Calculated properties

Compound  Space group  Theory  Theoretical band-gap energy [eV]
monoclinic Cl₄CsKTl₂  #10  HSE06  4.13
trigonal Co₂H₁₂Ra₃  #164  r²SCAN  2.38
C3H10N9NaO5  Pc  r2SCAN+rVV10  3.15
monoclinic Cl₆FeMnTl₂  #12  r2SCAN+U+rVV10  2.71
rhombohedral Cr₃GaHfSe₈  #160  HSE06  1.05
CaMnSi  P4/nmm  HSE06  0.44
FrLiSe  P4/nmm  r2SCAN+rVV10  2.55
tetragonal Au₂Ge₄HfZr  #99  r²SCAN  0.00
cubic Cs₂F₆MoTl  #225  HSE06  3.89
rhombohedral Ag₃Bi₃InSe₈  #166  r2SCAN+rVV10  0.00
orthorhombic MgSe₂Zn  #31  GW (G0W0@r2SCAN)  3.56
orthorhombic Ca₂Se₄Sn  #65  r2SCAN+rVV10  0.70
CuMg30MnO32  P4/mmm  HSE06  2.05
monoclinic Li₃Pa₂Se₆Ti  #12  r²SCAN  0.00
triclinic C₁₀H₈CdClN₃O₂  #2  HSE06  3.80
tetragonal Se₄SiTl₂Zn  #121  HSE06  0.97
monoclinic CaLiO₃Tl  #11  r²SCAN  1.57
tetragonal Ba₄Fe₂I₅S₄  #87  HSE06  2.42
trigonal Cs₃S₈TlW₂  #164  HSE06  2.60
YCuTeS  R-3m  HSE06  1.93
rhombohedral Fe₃NiO₂₄P₆Sn₂  #146  HSE06  1.09
cubic BiBr₆Cs₂Na  #225  HSE06  3.87
orthorhombic Al₄O₉Sb₂  #55  HSE06  4.13
orthorhombic PRb₃S₄  #62  HSE06  4.08